First-principles data

- perovskite polymorph of NaTaO3, SG Pnma, σij = 0, pseudocubic a ≤ b ≤ c: PBEsol on r²SCAN+rVV10 geometries (remark: not checked against measurements) mean Z*aa(Na) 1.07 e, average Na Born charge Z* parallel to b 1.07 e, mean Born effective charge Z*cc of Na 1.08 e, mean Z*aa(Ta) 8.32 e, average Ta Born charge Z* parallel to b 8.32 e, mean Born effective charge Z*cc of Ta 8.32 e